Relaxed structures from a DFT study of CH3O adsorbed on Mo(110) precovered with 5.3 Cl per nm²

They can include metastable forms and reference structures, such as a clean host or a free molecule. Learned potentials proposed many of the starting structures, and made any amorphous part.

A slab (CCl6H3Mo64O), relaxed in rev-vdW-DF2 with the first 32 atoms held:
75
Lattice="10.9074 0 0 -3.6358 10.2836 0 0 0 22.5" pbc="T T F"
Mo 0 0 6
Mo 2.727 0 6
Mo 5.454 0 6
Mo 8.181 0 6
Mo -0.909 2.571 6
Mo 1.818 2.571 6
Mo 4.545 2.571 6
Mo 7.272 2.571 6
Mo -1.818 5.142 6
Mo 0.909 5.142 6
Mo 3.636 5.142 6
Mo 6.363 5.142 6
Mo -2.727 7.713 6
Mo 0 7.713 6
Mo 2.727 7.713 6
Mo 5.454 7.713 6
Mo 0.909 1.285 8.226
Mo 3.636 1.285 8.226
Mo 6.363 1.285 8.226
Mo 9.089 1.285 8.226
Mo 0 3.856 8.226
Mo 2.727 3.856 8.226
Mo 5.454 3.856 8.226
Mo 8.181 3.856 8.226
Mo -0.909 6.427 8.226
Mo 1.818 6.427 8.226
Mo 4.545 6.427 8.226
Mo 7.272 6.427 8.226
Mo -1.818 8.998 8.226
Mo 0.909 8.998 8.226
Mo 3.636 8.998 8.226
Mo 6.363 8.998 8.226
Mo 7.279 2.58 10.448
Mo 3.647 5.12 10.45
Mo 9.088 5.127 10.443
Mo 5.479 7.707 10.448
Mo 5.456 0.005 10.458
Mo -0.894 2.561 10.491
Mo 1.824 2.561 10.464
Mo 4.538 2.564 10.452
Mo 0.921 5.125 10.483
Mo 6.357 5.146 10.463
Mo -2.718 7.722 10.453
Mo 0.004 7.703 10.47
Mo 2.736 7.706 10.483
Mo -3.623 10.275 10.466
Mo -0.894 10.271 10.481
Mo 4.564 10.28 10.478
Mo 6.41 1.214 12.638
Mo 3.591 1.33 12.611
Mo 8.973 1.331 12.626
Mo -0.084 3.946 12.63
Mo 5.473 3.895 12.577
Mo -0.831 6.404 12.639
Mo 7.286 6.385 12.582
Mo 1.827 6.451 12.598
Mo -1.881 9.019 12.616
Mo 3.592 9.018 12.579
Mo 1.005 1.212 12.685
Mo 2.844 3.813 12.684
Mo 8.269 3.792 12.673
Mo 4.574 6.451 12.692
Mo 1 8.943 12.741
Mo 6.434 8.883 12.707
O 4.821 8.167 14.071
Cl 10.218 0.411 14.551
Cl 4.886 0.561 14.58
Cl 1.145 3.045 14.557
Cl 6.958 4.717 14.57
Cl 3.056 5.606 14.591
Cl -0.696 8.05 14.575
C 4.693 8.221 15.508
H 3.688 7.885 15.792
H 4.846 9.255 15.841
H 5.455 7.563 15.953

A slab (CCl6H3Mo64O), relaxed in rev-vdW-DF2 with the first 32 atoms held:
75
Lattice="10.9074 0 0 -3.6358 10.2836 0 0 0 22.5" pbc="T T F"
Mo 0 0 6
Mo 2.727 0 6
Mo 5.454 0 6
Mo 8.181 0 6
Mo -0.909 2.571 6
Mo 1.818 2.571 6
Mo 4.545 2.571 6
Mo 7.272 2.571 6
Mo -1.818 5.142 6
Mo 0.909 5.142 6
Mo 3.636 5.142 6
Mo 6.363 5.142 6
Mo -2.727 7.713 6
Mo 0 7.713 6
Mo 2.727 7.713 6
Mo 5.454 7.713 6
Mo 0.909 1.285 8.226
Mo 3.636 1.285 8.226
Mo 6.363 1.285 8.226
Mo 9.089 1.285 8.226
Mo 0 3.856 8.226
Mo 2.727 3.856 8.226
Mo 5.454 3.856 8.226
Mo 8.181 3.856 8.226
Mo -0.909 6.427 8.226
Mo 1.818 6.427 8.226
Mo 4.545 6.427 8.226
Mo 7.272 6.427 8.226
Mo -1.818 8.998 8.226
Mo 0.909 8.998 8.226
Mo 3.636 8.998 8.226
Mo 6.363 8.998 8.226
Mo 5.459 0.018 10.447
Mo 8.198 0 10.431
Mo 7.243 2.572 10.442
Mo 0.887 5.14 10.447
Mo 7.266 10.27 10.449
Mo 2.713 0.007 10.47
Mo -0.904 2.557 10.474
Mo 1.821 2.563 10.467
Mo 4.527 2.565 10.488
Mo 9.085 5.135 10.456
Mo 3.642 5.154 10.483
Mo 6.356 5.155 10.459
Mo -2.705 7.714 10.454
Mo 0.004 7.722 10.461
Mo 2.735 7.711 10.472
Mo 5.449 7.696 10.473
Mo 6.464 1.221 12.591
Mo 9.004 1.334 12.614
Mo 8.233 3.85 12.602
Mo 0.014 3.879 12.597
Mo 2.611 3.894 12.629
Mo 1.875 6.377 12.619
Mo 7.218 6.476 12.6
Mo -1.85 9.002 12.62
Mo 0.839 9.025 12.602
Mo 3.558 9.003 12.604
Mo 6.418 9.006 12.605
Mo 0.953 1.256 12.687
Mo 3.687 1.288 12.711
Mo 5.479 3.893 12.667
Mo -0.901 6.434 12.704
Mo 4.557 6.408 12.731
O 5.284 2.146 14.034
Cl 10.204 0.387 14.553
Cl 2.332 2.254 14.595
Cl -1.26 4.664 14.592
Cl 5.976 5.506 14.64
Cl 3.156 7.437 14.589
Cl -0.574 8.198 14.595
C 5.485 2.098 15.464
H 6.518 2.408 15.684
H 5.315 1.068 15.809
H 4.774 2.784 15.944

A slab (CCl6H3Mo64O), relaxed in rev-vdW-DF2 with the first 32 atoms held:
75
Lattice="10.9074 0 0 -3.6358 10.2836 0 0 0 22.5" pbc="T T F"
Mo 0 0 6
Mo 2.727 0 6
Mo 5.454 0 6
Mo 8.181 0 6
Mo -0.909 2.571 6
Mo 1.818 2.571 6
Mo 4.545 2.571 6
Mo 7.272 2.571 6
Mo -1.818 5.142 6
Mo 0.909 5.142 6
Mo 3.636 5.142 6
Mo 6.363 5.142 6
Mo -2.727 7.713 6
Mo 0 7.713 6
Mo 2.727 7.713 6
Mo 5.454 7.713 6
Mo 0.909 1.285 8.226
Mo 3.636 1.285 8.226
Mo 6.363 1.285 8.226
Mo 9.089 1.285 8.226
Mo 0 3.856 8.226
Mo 2.727 3.856 8.226
Mo 5.454 3.856 8.226
Mo 8.181 3.856 8.226
Mo -0.909 6.427 8.226
Mo 1.818 6.427 8.226
Mo 4.545 6.427 8.226
Mo 7.272 6.427 8.226
Mo -1.818 8.998 8.226
Mo 0.909 8.998 8.226
Mo 3.636 8.998 8.226
Mo 6.363 8.998 8.226
Mo 2.732 0.01 10.449
Mo 4.537 2.562 10.449
Mo 5.474 7.698 10.447
Mo 5.45 0.003 10.451
Mo -0.896 2.564 10.487
Mo 1.825 2.566 10.472
Mo 7.279 2.579 10.453
Mo 0.92 5.132 10.487
Mo 3.646 5.124 10.456
Mo 6.35 5.143 10.463
Mo 9.076 5.151 10.479
Mo -2.732 7.724 10.463
Mo -0.005 7.703 10.453
Mo 2.737 7.696 10.475
Mo -3.615 10.28 10.456
Mo 4.564 10.28 10.475
Mo 6.403 1.216 12.63
Mo 3.59 1.318 12.626
Mo 8.989 1.322 12.631
Mo -0.093 3.922 12.636
Mo 5.459 3.894 12.591
Mo 1.75 6.51 12.631
Mo -1.852 8.98 12.591
Mo 0.989 8.983 12.63
Mo 3.598 9.025 12.572
Mo 0.994 1.178 12.674
Mo 2.856 3.812 12.674
Mo 8.266 3.778 12.668
Mo -0.807 6.373 12.668
Mo 7.283 6.419 12.666
Mo 4.6 6.461 12.688
Mo 6.35 8.935 12.688
O 4.803 8.173 14.079
Cl 4.84 0.433 14.574
Cl 10.242 0.402 14.56
Cl 1.167 3.031 14.55
Cl 6.908 4.577 14.582
Cl 3.035 5.635 14.561
Cl -2.011 7.388 14.582
C 4.684 8.254 15.516
H 3.706 7.856 15.816
H 4.765 9.305 15.822
H 5.493 7.662 15.969

A slab (CCl6H3Mo64O), relaxed in rev-vdW-DF2 with the first 32 atoms held:
75
Lattice="10.9074 0 0 -3.6358 10.2836 0 0 0 22.5" pbc="T T F"
Mo 0 0 6
Mo 2.727 0 6
Mo 5.454 0 6
Mo 8.181 0 6
Mo -0.909 2.571 6
Mo 1.818 2.571 6
Mo 4.545 2.571 6
Mo 7.272 2.571 6
Mo -1.818 5.142 6
Mo 0.909 5.142 6
Mo 3.636 5.142 6
Mo 6.363 5.142 6
Mo -2.727 7.713 6
Mo 0 7.713 6
Mo 2.727 7.713 6
Mo 5.454 7.713 6
Mo 0.909 1.285 8.226
Mo 3.636 1.285 8.226
Mo 6.363 1.285 8.226
Mo 9.089 1.285 8.226
Mo 0 3.856 8.226
Mo 2.727 3.856 8.226
Mo 5.454 3.856 8.226
Mo 8.181 3.856 8.226
Mo -0.909 6.427 8.226
Mo 1.818 6.427 8.226
Mo 4.545 6.427 8.226
Mo 7.272 6.427 8.226
Mo -1.818 8.998 8.226
Mo 0.909 8.998 8.226
Mo 3.636 8.998 8.226
Mo 6.363 8.998 8.226
Mo 5.467 0.003 10.448
Mo 8.181 0.006 10.448
Mo 7.289 2.589 10.437
Mo 6.357 5.131 10.437
Mo 2.717 7.706 10.442
Mo -0.898 2.577 10.458
Mo 1.824 2.555 10.472
Mo 4.534 2.56 10.454
Mo 0.925 5.118 10.481
Mo 3.644 5.131 10.458
Mo 9.076 5.143 10.467
Mo -2.722 7.723 10.513
Mo -0.002 7.712 10.476
Mo 5.483 7.722 10.461
Mo -3.626 10.268 10.488
Mo -0.891 10.269 10.47
Mo 1.012 1.232 12.637
Mo 3.628 1.308 12.624
Mo 6.338 1.284 12.579
Mo 9.007 1.298 12.598
Mo -0.086 3.921 12.645
Mo 5.498 3.86 12.588
Mo -0.777 6.357 12.621
Mo 4.533 6.404 12.588
Mo 1.833 6.456 12.608
Mo 3.665 8.983 12.583
Mo 2.821 3.796 12.722
Mo 8.26 3.796 12.651
Mo 7.192 6.393 12.686
Mo 0.991 8.951 12.69
Mo 6.342 8.993 12.656
Mo -1.881 9.065 12.759
O 7.54 8.021 14.085
Cl 4.955 0.54 14.577
Cl 1.117 2.917 14.56
Cl 6.959 4.608 14.598
Cl 3.127 5.654 14.577
Cl -0.468 8.01 14.57
Cl 4.995 9.968 14.576
C 7.398 7.982 15.521
H 6.384 7.635 15.766
H 8.143 7.285 15.928
H 7.562 8.993 15.921

A slab (CCl6H3Mo64O), relaxed in rev-vdW-DF2 with the first 32 atoms held:
75
Lattice="10.9074 0 0 -3.6358 10.2836 0 0 0 22.5" pbc="T T F"
Mo 0 0 6
Mo 2.727 0 6
Mo 5.454 0 6
Mo 8.181 0 6
Mo -0.909 2.571 6
Mo 1.818 2.571 6
Mo 4.545 2.571 6
Mo 7.272 2.571 6
Mo -1.818 5.142 6
Mo 0.909 5.142 6
Mo 3.636 5.142 6
Mo 6.363 5.142 6
Mo -2.727 7.713 6
Mo 0 7.713 6
Mo 2.727 7.713 6
Mo 5.454 7.713 6
Mo 0.909 1.285 8.226
Mo 3.636 1.285 8.226
Mo 6.363 1.285 8.226
Mo 9.089 1.285 8.226
Mo 0 3.856 8.226
Mo 2.727 3.856 8.226
Mo 5.454 3.856 8.226
Mo 8.181 3.856 8.226
Mo -0.909 6.427 8.226
Mo 1.818 6.427 8.226
Mo 4.545 6.427 8.226
Mo 7.272 6.427 8.226
Mo -1.818 8.998 8.226
Mo 0.909 8.998 8.226
Mo 3.636 8.998 8.226
Mo 6.363 8.998 8.226
Mo -0.902 2.579 10.435
Mo 4.538 2.567 10.442
Mo 7.286 2.589 10.438
Mo 9.068 5.131 10.425
Mo -2.721 7.706 10.437
Mo 2.723 7.705 10.444
Mo 5.476 7.731 10.441
Mo 5.445 0 10.479
Mo 8.181 0.007 10.457
Mo 1.839 2.546 10.521
Mo 0.923 5.126 10.464
Mo 3.645 5.133 10.475
Mo 6.356 5.149 10.459
Mo -0.013 7.707 10.469
Mo -3.622 10.271 10.484
Mo -0.908 10.275 10.54
Mo 6.308 1.308 12.573
Mo 9.054 1.278 12.614
Mo 5.476 3.841 12.614
Mo 8.264 3.771 12.629
Mo -0.103 3.954 12.593
Mo -0.848 6.402 12.586
Mo 4.529 6.435 12.603
Mo 7.198 6.423 12.609
Mo 1.829 6.458 12.607
Mo 3.701 9.005 12.604
Mo 0.861 1.324 12.671
Mo 2.854 3.776 12.727
Mo 1.079 8.91 12.69
Mo 6.475 8.911 12.651
Mo -1.881 9.037 12.742
Mo 3.66 1.299 12.779
O 2.117 0.417 14.107
Cl 6.994 4.707 14.55
Cl 5.135 0.425 14.621
Cl 1.032 3.172 14.574
Cl 3.135 5.721 14.585
Cl -0.639 7.839 14.585
Cl 5.175 9.855 14.557
C 2 0.415 15.551
H 0.954 0.205 15.819
H 2.308 1.394 15.937
H -0.98 9.921 15.958
